Formula & Symmetry & Case & Functional & Remark & Result & expt. \\
\hline
Na5CuO2Te & P4/mmm & - & GGA-PBEsol & - & directionally averaged long-wavelength refractive index 1.994 & - \\
GeSi6C7 & R3m & - & GGA-PBEsol & - & directionally averaged long-wavelength refractive index 2.699; birefringence Δn (ne − no) 0.050 & - \\
BaSr2O3 & P-3m1 & - & GGA-PBEsol & - & directionally averaged long-wavelength refractive index 2.013; birefringence Δn (ne − no) -0.002 & - \\
magnesium metavanadate & C2/m & uniaxial strain ε = -2.4% along [100] & r²SCAN & - & directionally averaged long-wavelength refractive index 1.990 & - \\
CuZn2AlS4 & I-42m & - & GGA-PBEsol & - & directionally averaged long-wavelength refractive index 2.553 & - \\
Lu2BiAsO8 & C2 & +2.4% (001) biaxial strain & GGA-PBEsol & doubtful & directionally averaged long-wavelength refractive index 2.303 & - \\
YGe2NbO8 & I-4m2 & - & GGA-PBEsol & - & directionally averaged long-wavelength refractive index 2.199; birefringence Δn (ne − no) 0.150 & - \\
InAl5As6 & C222 & - & GGA-PBEsol & - & directionally averaged long-wavelength refractive index 3.195 & - \\
gallium oxide & Pnma & - & r²SCAN & - & directionally averaged long-wavelength refractive index 1.884 & Ga2O3 (C2/m): refractive index 1.88 (single crystal, at 980 nm, higher of two values) \\
YGaO2S & P4mm & - & GGA-PBEsol & - & directionally averaged long-wavelength refractive index 2.260 & - \\
RbLuO2 & P63/mmc & - & GGA-PBEsol & - & directionally averaged long-wavelength refractive index 1.977; birefringence Δn (ne − no) -0.102 & - \\
SrPbSn2O6 & Imm2 & - & GGA-PBEsol & - & directionally averaged long-wavelength refractive index 2.308 & - \\